diamond cubic Si [Fd-3m], Ge on Si's site next to S on Si's site, charge +1, spin 1/2, about C3v symmetry, nucleus: Si with 4 Si at 2.35 to 2.36 Å, 5.76 Å from the atom with the most spin, mean of 3 alike by HSE (remark: the isotropic part lacks core polarization) → A_iso(²⁹Si) -28.3 MHz, anisotropic part b of the silicon-29 hyperfine interaction (where A∥ = a + 2b) -1.62 MHz
4H-SiC, pair made of the fluorine interstitial and magnesium on the silicon site, 4H polytype, charge +1, spin 1, on the quasi-cubic site of Si, about Cs symmetry, nucleus: Si with 4 C at 1.85 to 1.89 Å, 1.85 Å from the atom with the most spin, mean of 2 alike, the lower in isotropic coupling's size of 2 such by HSE (remark: the isotropic part lacks core polarization) → A_iso(²⁹Si) 13.9 MHz, anisotropic part b of the silicon-29 hyperfine interaction (where A∥ = a + 2b) -0.17 MHz